Within r2SCAN+rVV10 with HSE06 band edges, the point defect C_i in α-diarsenic tritelluride (remark: a further charge may be stable; a charge may not be stable; a lower state may be missing; this method missed its lab check) is found to have a highest stable defect charge state of 4 e.
Within HSE06, Ni adatom on a freestanding 2H-WSe2 monolayer (remark: a further charge may be stable) is found to have a most positive thermodynamically stable charge of 1 e and a minimum stable defect charge q_min of 0.00 e.
Within r2SCAN with HSE06 band edges, the point defect La_Al in magnesium aluminium oxide spinel (Fd-3m) (remark: a further charge may be stable) is found to have a highest stable defect charge state of 1 e and a lowest stable charge state q of 0.00 e.
Within HSE06, the point defect As_Ge in zincblende Ge0.5Si0.5 (remark: a further charge may be stable; this method missed its lab check) is found to have a highest stable defect charge state of 1 e and a lowest stable charge state q of 0.00 e.